Calculated properties

Ti₃Co₃GeSi₂ [P6̄, No. 174] by SevenNet-0 (machine-learned potential) -> mean atomic volume 13.2 Å3/atom